First-principles data

| Crystal | Space group | Theory | Remark | Bulk modulus [GPa] |
|---|---|---|---|---|
| cubic LiIrIn2 | Fm-3m, cubic | DFT (PBEsol) | - | 119 |
| tetragonal Sc4PtIr3 | I4/mmm, tetragonal | DFT (PBEsol) | - | 174 |
| cubic SrZn2Y | Fm-3m, cubic | PET-OMat-S (machine-learned potential) | - | 42 |
| orthorhombic InAlBSb3 | Pmn21, orthorhombic | PET-OMAD-S (machine-learned potential) | - | 56 |
| cubic IrNi | Pm-3m, cubic | HSE06 hybrid DFT | doubtful: a missing or small moment may come from starting with too little spin, or none | 314 |
| monoclinic ordered La3N2Se0.5S0.5 | C2/m, monoclinic | MACE-MPA-0 (machine-learned potential) | - | 94 |
| monoclinic Pb3Ge2HgTe6 | C2/m, monoclinic | DFT (PBEsol) | - | 49 |
| rhombohedral CdB2PbO6 | R-3, rhombohedral | SevenNet-0 (machine-learned potential) | - | 98 |
| triclinic ordered In0.5Ga2.5N2As | P1, triclinic | DFT (PBEsol) | - | 122 |
| Ta3W5 | Im-3m | PET-MAD-S 1.6 (machine-learned potential) | - | 197 |
| Al5P2As3 | I-4m2 | GFN1-xTB (tight binding) | - | 69 |
| tetragonal LaMo2Ge2C | P4/mmm, tetragonal | DFT (PBEsol) | - | 170 |
| rhombohedral Zr3C | R-3c, rhombohedral | MACE-MPA-0 (machine-learned potential) | - | 122 |
| rhombohedral ordered In0.4Al0.6As | R3m, rhombohedral | DFT (PBEsol) | - | 65 |
| trigonal CaCu2AgZn2 | P-3m1, trigonal | HSE06 hybrid DFT | - | 59 |
| monoclinic ordered BiSbSTe0.5Se1.5 | Cm, monoclinic | rVV10 | - | 34 |
| monoclinic ordered Co5Si0.5Ge0.5 | C2/m, monoclinic | DFT (PBEsol) | doubtful: it relaxed to a cell whose proportions differ from the given one's by over 8% | 224 |
| monoclinic Sc4InYN6 | C2/m, monoclinic | DFT (PBEsol) | - | 196 |
| tetragonal V4Fe3Co3Al2 | I4/mmm, tetragonal | DFT (PBEsol) | - | 218 |
| tetragonal Ta2Mo4CrWN4 | I4mm, tetragonal | SevenNet-l3i5 (machine-learned potential) | - | 349 |
| half-Heusler NbFeBi | F-43m | DFT (PBEsol) | - | 164 |
| BaSrRu4Ge2AsP | Amm2 | HSE06 hybrid DFT | - | 76 |
| tetragonal ordered MgSi0.5Ge0.5Bi2 | I-4, tetragonal | PET-OMat-S (machine-learned potential) | - | 32 |
| cubic LaNiSb | F-43m, cubic | DFT (PBEsol) | - | 89 |
| tetragonal Mg3YPd4 | P4/mmm, tetragonal | PET-OMAD-S (machine-learned potential) | - | 95 |
| tetragonal HfFeGa5 | P4/mmm, tetragonal | HSE06 hybrid DFT | - | 123 |
| rhombohedral ordered InTe0.5Se0.5 | R3m, rhombohedral | rev-vdW-DF2 | - | 23 |
| monoclinic Sc2InYN4 | P2/m, monoclinic | DFT (PBEsol) | - | 190 |
| rhombohedral ordered AlP0.4As0.2Sb0.4 | R3m, rhombohedral | DFT (PBEsol) | - | 67 |
| trigonal ordered Cd0.5Hg0.5Se0.5Te0.5 | P3m1, trigonal | DFT (PBEsol) | - | 45 |
| BaAg2InSn | Imm2 | PET-OMat-S (machine-learned potential) | - | 43 |
| orthorhombic B4N2PAs | Pmm2, orthorhombic | DFT (PBEsol) | - | 218 |